niobium monophosphide (I4_1md, tetragonal), unsupported nanowire of diameter 0.78 nm with its axis along [110], made, 14 atoms per repeat, as Nb7P7 by r²SCAN (remark: magnetic here, unlike the bulk, perhaps spuriously) => mean change in bond length after relaxation, relative to the as-cut structure -1.1 %, max. NW cross-sectional width (nucleus to nucleus) 6.4 Å